| Crystal | Symmetry | Functional | ΔE_coh (AFQMC − DFT) [eV per atom] |
|---|---|---|---|
| AgCd2InSe4 | I-42m | AFQMC on cohesion (against r2SCAN+rVV10) | -0.11 |
| CaPo | Fm-3m | AFQMC on cohesion (against r2SCAN) | 0.00 |